Compound  Symmetry  System  Functional  Result
Cd3SnSe5  P1  -  r2SCAN meta-GGA  electronic part of the relative permittivity at the r²SCAN level 7.06
Sc2H3Cl2  R-3m  -  r²SCAN+rVV10  electronic DOS g(E_F) 0.429 per eV per atom
AuBr3K  C2/m  -  r²SCAN+rVV10 with independent particles and HSE06's gap  IPA optical dielectric constant 7.44; spread of the absorption onset energy E_onset between polarisations 0.58 eV
Cl6CsNb  R-3  temperature: 300, bands: hse06, carriers: holes, doping: 19  r²SCAN's bands fitted to HSE06's (with spin-orbit coupling)  E_g of the adopted band structure in HSE06 with spin-orbit interaction 3.35 eV
AuBI4  P-42c  temperature: 300, bands: hse06, carriers: holes, doping: 19  AMSET (r²SCAN's bands fitted to HSE06's, with spin-orbit coupling)  polar optical phonon (POP) fraction of intrinsic hole scattering at 300 K 98 %; Fröhlich scattering rate for holes in the pristine material at 300 K 266.9 per ps; AMSET-predicted Seebeck coefficient α at n_h = 10¹⁹ cm⁻³ and T = 300 K 279 uV/K
Ga3Ir2PtTi3  P-62m  -  r2SCAN meta-GGA  formation energy -0.88 eV/atom
Ca3N4OTi2  Immm  non-spin-polarized  r²SCAN+rVV10  formation energy -1.98 eV/atom
BrCN  Pmmn  -  the Bethe-Salpeter equation for an X-ray absorption spectrum (on r²SCAN's bands)  σ_abs at the first N K-edge XAS peak (BSE) 10.214 Mb